Calculated properties

| Crystal | System | Functional | Sb–O_carboxyl bond distance [Å] | d(Sb–N_amine) [Å] | Length of the shortest Sb–OH bond [Å] | Largest Sb–O(hydroxido) bond distance [Å] | d(Sb–OH2) [Å] |
|---|---|---|---|---|---|---|---|
| [Sb(C2H4NO2)(OH)2(H2O)] dissolved in water | roughly square pyramidal, singlet, ligand bound by 1 amine N and 1 carboxyl O; ligand, in any protonation state: glycinate | B3LYP-D4/C-PCM with no outer waters | 2.157 | 2.505 | 2.023 | 2.065 | 2.866 |